Formula  Symmetry  Functional  Calculated absorption onset relative to the band gap [eV]  Threshold energy for direct absorption of 10 per micrometer [eV]  589 nm absorption coefficient due to k-conserving transitions [per μm]  Ideal solar cell efficiency η (thickness L = 0.5 μm, direct absorption) [%]
MgAg₂GeO₄  I-4  r²SCAN shifted to the HSE06 gap  0.26  4.80  0.00  14.5